First-principles data

Formula & Space group & System & Functional & Remark & Result \\
\hline
Zr2CoNi & P21/m & at 8 GPa & HISS & - & mean density of states in a window of roughly ±0.2 eV centred on EF 0.564 states/eV per atom \\
Nb3In & P4/mmm & - & DFT-r2SCAN & - & mean density of states in a window of roughly ±0.2 eV centred on EF 0.602 states/eV per atom; orientationally averaged unscreened plasma frequency 3.873 eV; intraband plasma energy for polarisation parallel to the basal plane 4.198 eV; directionally averaged resistivity–mean free path product 15.58 10⁻¹⁶ Ω m²; resistivity–mean free path product in the basal plane 13.75 10⁻¹⁶ Ω m²; bulk resistivity × MFP, c direction 21.25 10⁻¹⁶ Ω m² \\
Ag4Cd2InGa & Cmmm & - & DFT-PBEsol & - & mean density of states in a window of roughly ±0.2 eV centred on EF 0.259 states/eV per atom \\
BaPtSi3 & I4mm & - & DFT-HSE06 & - & mean density of states in a window of roughly ±0.2 eV centred on EF 0.286 states/eV per atom \\
Pt5Zn & P4/mmm & - & DFT (LDA) & - & mean density of states in a window of roughly ±0.2 eV centred on EF 1.281 states/eV per atom \\
BaAuSi3 & I4mm & - & HISS+SOC & - & mean density of states in a window of roughly ±0.2 eV centred on EF 0.172 states/eV per atom \\
InGa2PSb2 & P3m1 & external pressure of 6 GPa & DFT-r2SCAN & - & mean density of states in a window of roughly ±0.2 eV centred on EF 0.068 states/eV per atom \\
ordered Cs0.5K0.5InPb & P4mm & [100]–[001] shear strain: +1.12% & SOGGA & doubtful & mean density of states in a window of roughly ±0.2 eV centred on EF 0.163 states/eV per atom \\
CaGaSi & Pmmm & lattice parameters set to SrGaSi values & optPBE-vdW & - & mean density of states in a window of roughly ±0.2 eV centred on EF 0.411 states/eV per atom \\
HfRhNiSn & F-43m & - & DFT (LDA) & - & mean density of states in a window of roughly ±0.2 eV centred on EF 0.668 states/eV per atom; mean Fermi velocity ⟨vF⟩ 3.438 10⁵ m/s \\
Ti2VSi2Ge & Cmmm & - & HSE03 & - & mean density of states in a window of roughly ±0.2 eV centred on EF 0.436 states/eV per atom \\
Z-phase TaCrN & P4/nmm & +1.5% biaxial strain in the (001) plane & rMGGAC & - & mean density of states in a window of roughly ±0.2 eV centred on EF 0.371 states/eV per atom \\
CoCu2In & P4/mmm & lattice parameters set to PdCu2In values & TASK & - & mean density of states in a window of roughly ±0.2 eV centred on EF 0.286 states/eV per atom; mean Fermi velocity ⟨vF⟩ 7.205 10⁵ m/s; spin polarization around the Fermi energy -6.72 %; maximum spin magnetic moment on a single atom 1.983 μB \\
HfGaSi & Imma & - & SG4 & - & mean density of states in a window of roughly ±0.2 eV centred on EF 0.583 states/eV per atom \\
V2WTi & Fm-3m & external pressure of 3 GPa & r2SCAN+SOC & - & mean density of states in a window of roughly ±0.2 eV centred on EF 1.647 states/eV per atom; mean Fermi velocity ⟨vF⟩ 3.738 10⁵ m/s \\
CrPb4 & Im-3m & - & LAK & not the ground state & mean density of states in a window of roughly ±0.2 eV centred on EF 0.518 states/eV per atom; spin polarization around the Fermi energy 48.71 %; maximum spin magnetic moment on a single atom 3.676 μB \\
Nb3Co2Cu & P-3m1 & - & DFT (LDA) & - & mean density of states in a window of roughly ±0.2 eV centred on EF 0.868 states/eV per atom \\
TaPt2 & Immm & [100]–[010] shear strain: +1.2% & TM & - & mean density of states in a window of roughly ±0.2 eV centred on EF 0.512 states/eV per atom; mean Fermi velocity ⟨vF⟩ 6.159 10⁵ m/s; ΔE vs. the undeformed cell 1.186 meV atom⁻¹; shear stress τ 2.033 GPa \\
AlB3As4 & R3m & external pressure of 10 GPa & MS-PBEl & - & mean density of states in a window of roughly ±0.2 eV centred on EF 0.062 states/eV per atom \\
PtCd5 & P-62m & - & DFT-r2SCAN & - & mean density of states in a window of roughly ±0.2 eV centred on EF 0.275 states/eV per atom; orientationally averaged unscreened plasma frequency 7.350 eV; intraband plasma energy for polarisation parallel to the basal plane 7.186 eV; free-carrier plasma energy in the c direction 7.668 eV; directionally averaged resistivity–mean free path product 11.15 10⁻¹⁶ Ω m²; resistivity–mean free path product in the basal plane 11.46 10⁻¹⁶ Ω m² \\
Pt2Au & Immm & - & DFT-r2SCAN & - & mean density of states in a window of roughly ±0.2 eV centred on EF 1.274 states/eV per atom; mean Fermi velocity ⟨vF⟩ 3.606 10⁵ m/s; orientationally averaged unscreened plasma frequency 6.708 eV; directionally averaged resistivity–mean free path product 6.094 10⁻¹⁶ Ω m² \\
NbTa2W3 & Amm2 & - & DFT-r2SCAN & - & mean density of states in a window of roughly ±0.2 eV centred on EF 0.705 states/eV per atom; orientationally averaged unscreened plasma frequency 6.997 eV; directionally averaged resistivity–mean free path product 7.371 10⁻¹⁶ Ω m² \\
Ti2Ru & P-3m1 & - & DFT-PBEsol & - & mean density of states in a window of roughly ±0.2 eV centred on EF 1.042 states/eV per atom; spin polarization around the Fermi energy -2.25 %; maximum spin magnetic moment on a single atom 0.743 μB \\
Ta2GeSi3 & P4mm & - & DFT (LDA) & - & mean density of states in a window of roughly ±0.2 eV centred on EF 0.270 states/eV per atom \\
ScAgSn2 & P4/mmm & - & r2SCAN+rVV10 & - & mean density of states in a window of roughly ±0.2 eV centred on EF 0.454 states/eV per atom \\
ordered Ta0.5Nb0.5C & Pmmn & - & AM05 & - & mean density of states in a window of roughly ±0.2 eV centred on EF 0.326 states/eV per atom \\
Ti4PdAg3 & P4/mmm & lattice parameters set to Sc4PdAg3 values & WC & - & mean density of states in a window of roughly ±0.2 eV centred on EF 1.351 states/eV per atom; spin polarization around the Fermi energy 25.82 %; maximum spin magnetic moment on a single atom 0.892 μB \\
Zr3Co & Cmcm & - & MS-B86bl & - & mean density of states in a window of roughly ±0.2 eV centred on EF 1.218 states/eV per atom \\
Ni2CuGa & P4/mmm & - & HSE12s & - & mean density of states in a window of roughly ±0.2 eV centred on EF 0.192 states/eV per atom \\
TaNbAsN & Pmm2 & - & DFT-r2SCAN & - & mean density of states in a window of roughly ±0.2 eV centred on EF 0.093 states/eV per atom \\
Ni4AlGe3 & Im-3m & - & DFT (LDA) & - & mean density of states in a window of roughly ±0.2 eV centred on EF 0.433 states/eV per atom \\
Ta5Rh & P4/mmm & (001) biaxial strain, ε = -2% & DFT (LDA) & - & mean density of states in a window of roughly ±0.2 eV centred on EF 0.811 states/eV per atom \\